Computed values

[PET-OMat-S (machine-learned potential)] Ti4Fe3Ir in P4/mmm: bulk modulus K = 185 GPa
[GGA-PBEsol] ordered Sc₀.₅In₀.₅N in P4̄m2, 1 + 1 superlattice: bulk modulus K = 141 GPa
[GGA-PBEsol] half-Heusler YbPdSb: bulk modulus K = 86 GPa
[PET-MAD-S 1.6 (machine-learned potential)] Hf₄CN₂ in I4̄m2: bulk modulus K = 192 GPa
[SevenNet-l3i5 (machine-learned potential)] Al2Ga2Se3STe2 in Cm, 1 + 1 superlattice: bulk modulus K = 24 GPa
[PET-OMat-S (machine-learned potential)] Mo₆RhGa in Pm3̄: bulk modulus K = 226 GPa
[BLYP+U] wurtzite magnesium monosulfide: bulk modulus K = 52 GPa; vs observed: MgS (Fm-3m): bulk modulus 78.9 GPa
[PET-OMAD-S (machine-learned potential)] ordered CsPbAs₀.₅P₀.₅ in R3m, 1 + 1 superlattice: bulk modulus K = 21 GPa
[PET-MAD-S 1.6 (machine-learned potential)] B8 aluminium arsenide: bulk modulus K = 90 GPa; vs observed: bulk modulus 73 GPa (NiAs type, high-pressure phase, extrapolated to zero pressure, EDXD)
[MACE-MPA-0 (machine-learned potential)] ordered Zn₀.₅Cd₀.₅Se₀.₂₅Te₀.₇₅ in R3m, 2 + 2 superlattice: bulk modulus K = 40 GPa
[GGA-PBEsol] PdCuTe₄ in P2/m: bulk modulus K = 71 GPa
[MACE-MPA-0 (machine-learned potential)] MgPt₂In in P4/mmm: bulk modulus K = 133 GPa
[GGA-PBEsol] Hf4Os2Al3In3 in P-3m1, 2 + 2 superlattice: bulk modulus K = 151 GPa
[PET-OMAD-S (machine-learned potential)] VZnAlGa in I4̄m2, 1 + 1 superlattice: bulk modulus K = 126 GPa
[PET-OMAD-S (machine-learned potential)] Li₂YAg in F4̄3m: bulk modulus K = 40 GPa
[MACE-MPA-0 (machine-learned potential)] Hf₂Zr₂MnFe₃ in P4mm, 2 + 2 superlattice: bulk modulus K = 139 GPa